Crystal & Case & Method & Remark & Shortest axis of the pseudocubic unit cell [angstrom] & Intermediate axis length of the pseudocubic unit cell [angstrom] & Largest pseudocubic lattice parameter [angstrom] \\
\hline
tetragonal (P42/nmc) HfO2 with Y on 12.5% of the cation sites and compensating vacancies on 3.12% of the O sites, with the dopants filling adjacent cation planes in turn, normal to the polar phase's c axis & stress-free, Hf28Y4O62 cell & DFT-LDA & not checked against measurements; the tetragonal cell is distorted, and is tetragonal only on average & 5.053 & 5.066 & 5.069 \\